First-principles data

| crystal | symmetry | system | theory | N(E) within ~0.2 eV of E_F [states/eV per atom] |
|---|---|---|---|---|
| ZrTiC2 | Pmmn | (010) surface, 9.6 Å film | LDA | 0.210 |